Calculated properties

Within r²SCAN-D4//ωB97X-D3(BJ), the gas-phase dissociative ionization e⁻ + Ti(NH2)2(NMe2)2 → Ti(NH2)(NMe2)2⁺ + NH2 + 2 e⁻ (remark: not checked against measurements) is found to have a thermodynamic threshold (T = 0 K) of 9.40 eV.
Substitutional Ta on the Zn site in sphalerite ZnTe (at the chemical-potential limit giving the lowest formation energy, Δμ(Ta) = -0.09 eV, Δμ(Zn) = -0.43 eV (elemental references)) was studied in r²SCAN+rVV10 with HSE06 band edges (remark: not checked against measurements), where its charge-state +2 formation energy (EF at the VB maximum) equals 1.23 eV, its charge-state +1 formation energy (EF at the VB maximum) equals 1.47 eV, its charge-state 0 formation energy (EF at the VB maximum) equals 3.13 eV, its charge-state -1 formation energy (EF at the VB maximum) equals 5.04 eV, its charge-state -2 formation energy (EF at the VB maximum) equals 7.48 eV and its charge-state -3 formation energy (EF at the VB maximum) equals 10.64 eV.